PBEsol on HSE06 bands run on 2H-silver aluminum oxide, electron transport finished: drift mobility at 300 K = 120 cm²/(V s), weighted mobility at 300 K = 61 cm²/(V s), diffusion coefficient at 300 K = 3.1 cm²/s, momentum relaxation time at 300 K = 36 fs, acoustic branches share of resistance to nearest 5 percent = 25, conductivity mass at 300 K = 0.53 m_e